First-principles data

Formula  Space group  Theory  Result  experiment
LaAgAuGe2  No. 119  DFT-r2SCAN  gold 5d occupation number per atom 9.6; centre of gravity of the occupied Au 5d states with respect to the Fermi energy -5.14 eV; germanium 4s occupation number per atom 1.4; centre of gravity of the occupied Ge 4s states with respect to the Fermi energy -9.01 eV; germanium 4p occupation number per atom 3.0; centre of gravity of the occupied Ge 4p states with respect to the Fermi energy -3.34 eV  -
La3Rh4Zn7  No. 12  DFT-r2SCAN  C_abs/V of a small sphere in water (400–700 nm) 16 μm²/μm³; C_abs/V of a small sphere in water (700–1350 nm) 5.0 μm²/μm³  -
PbMgSnBr6  No. 102  r2SCAN+rVV10  Bader partial charge averaged over Pb sites 1.23 e; Bader partial charge averaged over Mg sites 1.72 e; Bader partial charge averaged over Sn sites 1.23 e; Bader partial charge averaged over Br sites -0.70 e  -
Cs2UI4Cl2  No. 12  r2SCAN+U  magnetic moment 0.22 μ_B/atom  -
CsCuRu2O8  No. 148  r2SCAN+U  formation energy -1.07 eV atom⁻¹  -
K2TlBO3  No. 59  DFT-HSE06  calculated smallest direct gap 3.49 eV; calculated Eg (with SOC) 3.34 eV; calculated direct gap Eg,dir with spin-orbit coupling included 3.34 eV  -
YZn4Ga2  Cmmm  DFT-r2SCAN  reflectance dip wavelength 420 nm; reflectivity at the dip 59 %  -
Rb5H4At  No. 12  DFT-HSE06  calculated smallest direct gap 3.91 eV; calculated Eg (with SOC) 3.62 eV; calculated direct gap Eg,dir with spin-orbit coupling included 3.70 eV  -
AgCoF3  No. 12  r2SCAN+U  convex hull distance ΔE_hull 32 meV atom⁻¹; crystal density 5.56 g/cm3  -
CdI2-type MnI2  -  r2SCAN+U+rVV10 shifted to the HSE06 gap  ordinary index no at 589 nm (E ⊥ c) 2.29; refractive index for 589 nm light polarised parallel to the c-axis 2.23  -
In2O(TeO3)2  No. 15  r2SCAN shifted to the HSE06 gap  zero-frequency electronic refractive index 1.99; electronic dielectric constant 3.96; real refractive index (589 nm) 2.05; optical birefringence (λ → ∞) 0.016; 589 nm birefringence 0.022; νd 24  -
Sr2MgAg3In4  No. 115  DFT-r2SCAN  reflectance dip wavelength 410 nm; reflectivity at the dip 43 %  -
Bi2O3  No. 14  DFT-HSE06  calculated bandgap energy 3.34 eV  Bi2O3 (α): band gap 2.85 eV (indirect)
La4COS2  No. 10  DFT-r2SCAN  volume 22.3 A^3/atom  -
CaSnO3  No. 167  DFT-r2SCAN  E(VB) − E(VB−1) 0.04 eV  -
Cs3PaCl7  No. 8  r2SCAN+rVV10  Bader partial charge averaged over Cs sites 0.88 e; Bader partial charge averaged over Pa sites 2.52 e; Bader partial charge averaged over Cl sites -0.74 e  -
CeBeSc2N4  No. 63  DFT-r2SCAN  shortest Be–N distance 1.68 Å; shortest Sc–N distance 2.16 Å; shortest Ce–N distance 2.42 Å  -
ScMgCu  No. 189  DFT-r2SCAN  imaginary part of the interband dielectric function at 0.5 eV 76; imaginary part of the interband dielectric function at 0.75 eV 39; imaginary part of the interband dielectric function at 1 eV 26; imaginary part of the interband dielectric function at 1.25 eV 25; imaginary part of the interband dielectric function at 1.5 eV 27; imaginary part of the interband dielectric function at 2 eV 12  -
Rh2InSi  No. 123  DFT-r2SCAN  imaginary part of the interband dielectric function at 0.5 eV 23; imaginary part of the interband dielectric function at 0.75 eV 26; imaginary part of the interband dielectric function at 1 eV 20; imaginary part of the interband dielectric function at 1.25 eV 16; imaginary part of the interband dielectric function at 1.5 eV 14; imaginary part of the interband dielectric function at 2 eV 17  -
YScRuIr  No. 216  DFT-r2SCAN  formation energy -0.71 eV atom⁻¹  -
Tl3NpBr6  P21/c  r2SCAN+U  magnetization 0.12 T  -
Sr2InTcO6  No. 14  DFT-HSE06  calculated bandgap energy 1.35 eV  -
Y(NH3)(BH4)3  No. 36  r2SCAN+rVV10 shifted to the HSE06 gap  index of refraction for a-polarized light (589 nm) 1.69; n (E ∥ b, λ = 589 nm) 1.70; refractive index for 589 nm light polarised parallel to the c-axis 1.67  -
NbIr7  Fm-3m  DFT-r2SCAN  stiffness coefficient c11 582 GPa; stiffness coefficient c12 240 GPa; stiffness coefficient c44 271 GPa  -
Ti5Ru3  No. 123  DFT-r2SCAN  Ti-3d N(EF) per eV per Ti atom 0.69; Ru-4d N(EF) per eV per Ru atom 0.21  -
Sr10Bi4O3  I4/mmm  r2SCAN+rVV10  density of electronic states at εF 0.37 per eV per atom  -
Rb3Cu2Br2Cl5  No. 139  r2SCAN+U+rVV10  Cu-3d N(EF) per eV per Cu atom 0.37; Br-4p N(EF) per eV per Br atom 0.088; Cl-3p N(EF) per eV per Cl atom 0.16  -
KAg4F7  No. 8  DFT-r2SCAN  electron effective mass along the b axis 6.3 mₑ; electron effective mass at 4° from [10−1] 8.5 mₑ  -
Ac2ScVO6  No. 14  DFT-HSE06  calculated smallest direct gap 2.83 eV; calculated Eg (with SOC) 2.76 eV  -
Ti3NiPd3As4  Pm  DFT-r2SCAN  bulk modulus B0 140 GPa  -
Sc2Pt2Zn  Immm  DFT-r2SCAN  imaginary part of the interband dielectric function at 3 eV 9.9; imaginary part of the interband dielectric function at 5 eV 9.2  -
C15H16O4  No. 4  r2SCAN+rVV10 shifted to the HSE06 gap  zero-frequency electronic refractive index 1.68; electronic dielectric constant 2.82; real refractive index (589 nm) 1.71; optical birefringence (λ → ∞) 0.054; 589 nm birefringence 0.059; νd 31  -